Compound & Symmetry & Case & Functional & Volume [Å³/atom] \\
\hline
Sr2ScBiO6 & Fm-3m, #225 & - & HSEsol & 14 \\
AgCd2AlSe4 & I-42m, #121 & - & TPSSh & 27 \\
NbF4 (niobium tetrafluoride) & I4/mmm, #139 & +1% biaxial strain in the (001) plane & rVV10 & 14 \\
CoPdS2 & P-6m2, #187 & - & OFR2 & 15 \\
LaY3Co2In2 & Cm, #8 & -1% biaxial strain in the (001) plane & DFT-r2SCAN & 24 \\
Ni5AgCu4In2 & Cm, #8 & - & DFT-PBEsol & 13 \\
Ga2PSb & P3m1, #156 & - & DFT-r2SCAN & 24 \\
Pt2Cu3Al2 & R3m & - & PET-OMAD-S (machine-learned potential) & 14 \\
HfSnS2Se2 & P2/m, #10 & - & DFT (LDA) & 23 \\
ZnTl2CdF6 & P4/mmm, #123 & at 3 GPa & MS0 & 15 \\
Zn3CdHgSeTe4 & Pm & +1.5% uniaxial strain along [010] & DFT-PBEsol & 29 \\
Hg2Cd2S2TeSe & Cm, #8 & Cm order & Stillinger-Weber (force field) & 28 \\
Ti2Au3 & Cmcm, #63 & - & DFT-r2SCAN & 17 \\
HfMn2Ni9 & P4/mmm, #123 & - & DFT-r2SCAN & 12 \\
InB4N5 & I-4 & - & SevenNet-l3i5 (machine-learned potential) & 7 \\
CaSn2Bi2 & P63/mmc, #194 & - & DFT-PBEsol & 36 \\
Cs2AuRhF6 & Fm-3m & - & PET-MAD-S 1.6 (machine-learned potential) & 18 \\
Pb2Te2Se & Cmcm, #63 & - & SG4 & 31 \\
TiHfCN & R3m, #160 & - & DFT-PBEsol & 11 \\
AuNiSn & P-62m & - & PET-OMAD-S (machine-learned potential) & 16 \\
ZrSiS4 & I41/a & - & DFT-PBEsol & 18 \\
CoAl3 & P63/mmc, #194 & +1.5% uniaxial strain along [0001] & PET-OMat-S (machine-learned potential) & 14 \\
Ba2CeSnO6 & Fm-3m, #225 & - & CHGNet 0.3.0+D3(BJ) (machine-learned potential) & 16 \\
Au2SnBi & P3m1, #156 & - & DFT-PBEsol & 24 \\